DFT results

## Co substituting for Rh at the Σ3 (112)[1-10] symmetric tilt grain boundary in CsCl-type RhAl, substituting on the most compressed Rh site, one solute atom per 0.87 nm²
r2SCAN results
remark: not checked against measurements
segregation energy from a substitutional site in bulk RhAl (negative if bound): 0.10 eV